Calculated properties

| Crystal | Space group | System | Functional | Remark | Result |
|---|---|---|---|---|---|
| Mo diffusion along the Σ3(111)[1-10] symmetric tilt GB in fcc Rh | - | - | RPBE | the same calculation in r2SCAN missed its lab check | energy of the substitutional Mo above the most stable state of Mo there 0.00 eV; energy of the pair of substitutional Mo and a vacancy on Rh sites above the most stable state of Mo there 1.38 eV |
| 4H-SiC | - | (Mg_{Si} + V_{C}) complex, 4H polytype, charge -1, Cs symmetry, local vibrational mode: the 3rd highest of 3, mostly of atoms other than the defect's Mg, in a phonon gap | r²SCAN | its lab check passed, but had no case like this | harmonic wavenumber 684 cm-1; harmonic wavenumber (²⁶Mg in place of ²⁴Mg at the defect's Mg) 683 cm-1 |
| amorphous indium gallium zinc oxide with an atomic ratio of In:Ga:Zn = 3:1:2 | - | O atom (neighbours Zn at 2.04 Å (which has 5 O), In at 2.10 Å (5 O), In at 2.18 Å (5 O), In at 2.28 Å (5 O); 2.36 Å from the defect) at an O vacancy (charge +2; the missing O was bonded to 4 In; nearest metals In at 2.3 Å, In at 2.4 Å, In at 2.5 Å, In at 2.6 Å and Ga at 3.5 Å), 1 eV broadening, energy scale calibrated to ZnO's measured peak | r2SCAN with half a core hole | such values missed their lab check; a learned potential made the glass | peak energy of the O K-edge absorption (5th of 5 peaks) 545.4 eV |
| cubic Y2O3 | Ia-3 | interstitial O next to interstitial O, charge -1, spin 1/2, about C1 symmetry, nucleus: Y with 7 O at 2.26 to 2.36 Å, 2.26 Å from the atom with the most spin | PBEsol on HSE06 geometries | this charge is never the stable one | net spin on the atom (in its Voronoi cell) -0.005 electrons |
| initially pristine α-MoO3(010) with HBr adsorbed at 7.0 nm⁻² | - | 1.29 nm² cell | RPBE//r2SCAN+rVV10 | a rebuilt layer, which a real surface needn't reach; the slab may be too thin | shift of the vacuum level from the unmodified surface (against the potential deep in the slab) -1.31 eV |
| Ta substituting for Cu at the (112)[1-10] symmetric tilt grain boundary in θ-CuAl2 | - | substituting on the most open Cu site, one solute atom per 0.83 nm² | r²SCAN | not checked against measurements | segregation energy from a substitutional site in bulk CuAl2 (negative if bound) -1.33 eV |
| amorphous indium gallium zinc oxide with an atomic ratio of In:Ga:Zn = 3:2:1 | - | In atom (with a share of the trapped electrons; neighbours O at 2.04, 2.08, 2.18 and 2.24 Å; H at 2.27 Å; nearest metal In at 2.97 Å; 2.27 Å from the defect) at an O vacancy holding one H (charge -1; as H on metal; the missing O was bonded to 1 In, 2 Ga and 1 Zn; nearest metals Ga at 1.8 Å, Ga at 2.2 Å, In at 2.5 Å, Ga at 3.0 Å and Zn at 3.2 Å) | r²SCAN | not checked against measurements; a learned potential made the glass; it may ionize in a larger cell; metals trap two of the electrons, and in HSE06 such forms are almost never as stable as charge +1; includes a lasting rearrangement of the glass; without the cell's charged background, about 0.2 eV higher per unit of positive charge; with the core hole its sign may differ | initial-state In 1s binding-energy shift (relative to its element's mean in the defect-free film) 0.32 eV; initial-state In 1s binding-energy shift (relative to the same atom without the defect) 0.35 eV |
| antipolar orthorhombic (Pbca) HfO2 co-doped with 9.38 cat.% Al and 9.38 cat.% P | - | stress-free, one quasi-random Hf26Al3P3O64 cell | r²SCAN | not checked against measurements | shortest edge of the pseudocubic cell 4.951 Å; middle edge of the pseudocubic cell 5.119 Å; longest edge of the pseudocubic cell 5.203 Å |
| the gas-phase dissociation TeCl(OtBu)⁺ → TeCl + OtBu⁺ (rearranged) | - | - | ωB97M-V//ωB97X-D3(BJ) | not checked against measurements | dissociation energy at 0 K 0.00 eV |
| gaseous GeMe(OMe) | - | name: methoxo(methyl)germanium | G0W0@ωB97X-D3(BJ)//ωB97X-D3(BJ) | - | binding energy of occupied level 1 (counted from the highest, with levels of like energy grouped) 8.7 eV; binding energy of occupied level 2 (counted from the highest, with levels of like energy grouped) 10.7 eV; binding energy of occupied level 3 (counted from the highest, with levels of like energy grouped) 11.3 eV; binding energy of occupied level 4 (counted from the highest, with levels of like energy grouped) 13.2 eV; binding energy of occupied level 5 (counted from the highest, with levels of like energy grouped) 14.1 eV; binding energy of occupied level 6 (counted from the highest, with levels of like energy grouped) 15.2 eV |
| amorphous phase of As2Se3 | - | one CO2 molecule, at one cell's lowest site, centred 2.37 Å from the nearest atom of the undisturbed glass, closest contact O to As 2.97 Å | r2SCAN on r2SCAN+rVV10 geometries | not checked against measurements; a learned potential made the glass | solution energy (from the free gas, negative if bound) 0.27 eV |
| H interstitial near the Ge(111) interface with GeO2 | - | 6.2 Å into the Ge from interface 1, bonded to 2 Ge at charge +1, bonded to 1 Ge at charge -1 | r²SCAN | one site in one model; one charge is only metastable; the same calculation in HSE06 missed its lab check | transition level above valence band of Ge (+1/0) 0.27 eV |
| amorphous In-Ga-Zn oxide (In:Ga:Zn = 1:2:1) | - | O atom (bonded to 1 In and 2 Ga; 3.33 Å from the defect) at an O vacancy with one H 3.9 Å away (charge -1; as H on metal; the missing O was bonded to 2 Ga and 1 Zn; the metals nearest to the vacant site are Ga at 1.3 Å, Ga at 2.1 Å, In at 2.1 Å, Ga at 3.3 Å and Ga at 3.4 Å) | HSE06 on r2SCAN geometries | such values missed their lab check; a learned potential made the glass; metals trap two of the electrons, and in HSE06 such forms are almost never as stable as charge +1 | quadrupole coupling C_Q of ¹⁷O 4.75 MHz |
| α-cristobalite SiO2(101) with 2.4 OSiMe3 and 2.4 OH per nm² | - | C atom (in a molecule with no bond to the surface; bonded to O and 2 C; one of 2 alike) of intact adsorbed acetylacetone (enol), coverage 0.61 per nm² | r2SCAN ΔSCF on r2SCAN+rVV10 geometries | not checked against measurements; one of several forms of this termination; at best metastable, as a reacted form is lower | core-level C 1s binding-energy shift (relative to C bonded to O and 2 C in gaseous Hacac, C-O 1.25 Å, C-C 1.43 to 1.50 Å) -0.47 eV; initial-state part of the C 1s shift (relative to C bonded to O and 2 C in gaseous Hacac, C-O 1.25 Å, C-C 1.43 to 1.50 Å) 0.40 eV; final-state (screening) part of the C 1s shift (relative to C bonded to O and 2 C in gaseous Hacac, C-O 1.25 Å, C-C 1.43 to 1.50 Å) -0.87 eV |
| the aqueous cleavage of the Si-Cl bond of Si(SiH3)3-Cl (a cluster model of silicon after a halogen's etch) by HF2⁻ | - | no further explicit waters, etchant at 1 mol/L, associative path | ωB97M-V/C-PCM//B3LYP-D4 | this method missed its lab check; no saddle was found, so a constrained structure stands in for it; in ωB97M-V/SMD it lies below a neighboring minimum, so is no barrier from that side; with so few waters the separated reactants lie too high, so the etchant seems too reactive | Gibbs energy of the first transition state relative to the separated reactants (Si-F forms and H transfer, 25 °C) 23.6 kJ/mol |
| GaAlSb2 | P-4m2 | interstitial H, an ordered alloy, with the pure elements as reservoirs | r2SCAN+rVV10 with HSE06 band edges | a lower state may be missing; not checked against measurements | formation energy with Fermi level in mid gap 1.18 eV; most stable charge with Fermi level in mid gap -1 e |
| HfZrO4 | Pc | Fe_{Hf}, polar orthorhombic phase, Hf and Zr in alternate (001) planes, charge +1, spin 5/2, about C1 symmetry | PBEsol on HSE06 geometries | a lower, rearranged state exists; not a gapped ground state in this method | net spin on all the Fe atoms 3.25 electrons; net spin on all the Hf atoms 0.01 electrons; net spin on all the O atoms 1.73 electrons; net spin on all the Zr atoms 0.02 electrons |
| zinc-blende AlP | F-43m | La on Al's site, neutral | GGA-PBEsol | from a small supercell, whose images affect the defect strongly | on-site force constant of La (in any direction) 9.3 eV/Å² |
| near-interface Ge vacancy, HfO2/SiO2 on (001) Si0.5Ge0.5 strained to the Si lattice | - | 1.7 Å into the Si0.5Ge0.5 from interface 1, the upper (001) face of Si0.5Ge0.5 against SiO2, at a site bonded to 4 Si | HSE | one site in one model | net spin moment (charge state 0) 0.00 μB; shortest distance across the vacancy, Si-Si (charge state 0) 2.87 Å |
| solid Fe(C7H9O2)3 (C7H9O2 has SMILES CC(=O)C1=C([O-])CCC1) | - | molecular crystal, space group P21/c, 4 formula units per primitive cell, hypothetical packing copied from the Al analogue | PBE0-D4//rev-vdW-DF2 | the same calculation in rev-vdW-DF2 missed its lab check on differences between like compounds | static sublimation energy (no vibrations) 169.8 kJ/mol; sublimation enthalpy at 298 K (estimated as the static energy minus 2RT) 164.8 kJ/mol; D4 dispersion part of the static sublimation energy 170.4 kJ/mol |
| amorphous Ga2O3 | - | O atom (bonded to 3 Ga; 3.11 Å from the defect) at an O vacancy holding one H (charge +1; as H on metal; the missing O was bonded to 3 Ga; nearest metals Ga at 1.6 Å, Ga at 2.8 Å, Ga at 3.0 Å, Ga at 3.1 Å and Ga at 3.3 Å) | HSE06 on r2SCAN geometries | such values missed their lab check; a learned potential made the glass | quadrupole coupling C_Q of ¹⁷O 6.20 MHz |
| SiH2I on Si-terminated tetragonal WSi2(112) with 14.5 preadsorbed F atoms per nm² | - | 1.24 nm² cell | rev-vdW-DF2 | this method missed its lab check on clean surfaces; the surface itself rearranges; the layer rearranges into a lower form than its reference; an adsorbed state may be short-lived; the layer has a lower arrangement that the search missed; may include a further rebuilding of the surface | change in adsorption energy from the clean surface (positive if weaker) 1.18 eV |
| diamond(111), with one H on each top C atom | - | Cl atom (in ClMoO2; bonded to Mo) of the adsorbed product of the step C-H* + MoO2Cl2 → C-MoO2Cl* + HCl, coverage 1.14 per nm² | r2SCAN on r2SCAN+rVV10 geometries | the product may have lower forms; less sure, as electrons probably drifted into a level that the hole pulls down | Bader charge of Cl (with the core hole, counting its charge) 0.10 e; adsorbate's gain of Bader electrons with the core hole (which overstates the charge transfer) 0.39 |
| clean Ir(111) single-crystal surface | - | ordered monolayer of the phosphonic acid C8H19O3P (R-PO(OH)2 → RPO3* + H2, R = octyl), 4.49 molecules per nm², 2 per cell | rev-vdW-DF2 | this kind of calculation missed its lab check | monolayer thickness (from the uncoated surface's top atom to the molecules', not counting H) 11.0 Å |